Computed values

La3Rh2Pt7 (space group C2/m), neutral Rh vacancy, 36-atom cell by r²SCAN -> density of states within about 0.4 eV of the Fermi level 0.678 states/eV per atom
HfCrAl4 (space group Pmma), (001) surface, 6.6 Å film by r²SCAN -> work function 4.4 eV
strontium copper oxide (SrCu2O3) (space group Cmmm, no. 65), cadmium incorporated on the strontium sublattice, 1 out of 6 by BLYP -> substitution energy 4.8 eV
Sc2PtPd (space group Fm-3m), (110) surface, 13.8 Å film by MS-PBEl (remark: doubtful: it includes the strain energy of another functional's geometry) -> surface energy 1.3 J/m2
Hf-Pt-Pd compound HfPtPd2 (space group I4/mmm, no. 139), (100) surface, 5.9-Å-thick slab by HSE12s -> work function 4.3 eV
CdIn4SSb4(11-20) surface (space group R3m, no. 160), 4.5-Å-thick slab by r²SCAN -> surface energy 0.3 J/m2
Fe6BGe2 (space group P-62m) by PBEsol+DMFT -> largest lasting moment of a d shell in the paramagnet 1.731 μB, largest instantaneous moment of a d shell 2.259 μB
Pb7S5SeTe (space group Cm, no. 8), neutral selenium antisite on the sulfur site (site 3 of 5), 42 atoms/cell by TM -> calculated widest gap near the Fermi level 0.461 eV, calculated gap between filled and empty levels 0.461 eV
Co-Pt-Ni compound Co2Pt6Ni (space group Fmmm, no. 69) by r2SCAN+rVV10 (remark: doubtful: it includes the strain energy of another functional's geometry) -> formation energy -0.1 eV/atom
AsS4Sc8Se7 (space group C2, no. 5), pair in the far arrangement by r²SCAN (remark: doubtful: the cell, or its vacuum, may be too small for this result) -> interaction energy of the pair (negative for attraction) -0.155 eV
ordered Mg0.375Cd0.625S (space group R3m, no. 160), neutral missing magnesium atom (site 2 of 3), 48 atoms/cell by TASK -> net spin moment of the cell 1.999 μB, largest spin moment on one atom 0.299 μB
baddeleyite-type titania, palladium incorporated on the titanium sublattice, 1 out of 8 by r2SCANh -> calculated widest gap near the Fermi level 2.666 eV, calculated gap between filled and empty levels 2.666 eV [experiment: undoped TiO2 (phase not stated): band gap = 3.0 eV (bulk)]
indium(III) antimonide-IV (space group Cmcm, no. 63), sulfur incorporated on the antimony sublattice (6-fold site), 1 out of 12 by HSE -> density of states within about 0.4 eV of the Fermi level 0.301 states/eV per atom
BiSTe2Y4 (space group Imma, no. 74) by GGA-PBEsol -> density of states within about 0.4 eV of the Fermi level 0.462 states/eV per atom
Bi2LuN2Y3 (space group Imma, no. 74) by r²SCAN -> formation energy -1.5 eV/atom
Ba2CaF6 (space group Immm) by HISS -> electron effective mass 0.53 m_e
NaAg2TlSe2 (space group P-3m1), (11-20) surface, 4.5 Å film by HISS+SOC -> calculated smallest direct gap 2.093 eV
GeSbTa (space group P4/nmm, no. 129) by mBEEF (remark: doubtful: it includes the strain energy of another functional's geometry) -> formation energy -0.2 eV/atom
strontium indium phosphide (Sr8In2P) (space group P-1, no. 2), neutral missing strontium atom (7-fold site), 33-atom cell, chemical potentials of the pure elements by PET-OMAD-S (machine-learned potential) -> formation energy 1.3 eV
LiMgN (space group F-43m), (110) surface, 8.8 Å film by GGA-PBEsol -> surface energy 1.5 J/m2
rhodium nickel germanide (RhNiGe) (space group F-43m, no. 216) by vdW-DF2 -> density of states within about 0.4 eV of the Fermi level 0.569 states/eV per atom
MoB (space group I41/amd) by HSE12s -> calculated band gap 0.0 eV [experiment: band gap = 0 eV (α, metallic, no gap)]
LaO2SbY(100) surface (space group I4mm, no. 107), 3.9-Å-thick slab by HSE12 -> calculated band gap 0.0 eV
As3Co4Mg2P (space group Amm2, no. 38) by r²SCAN (remark: doubtful) -> volume 14 Å³/atom